Simulation summary

Compound, Symmetry, Method, Nearest-neighbour bond length d(Ni–Al) [Å], First-neighbor distance r(Al–Al) [Å], Nearest-neighbour bond length d(La–Al) [Å]
La4Ni6Al23, C2/m, DFT-r2SCAN, 2.34, 2.60, 3.11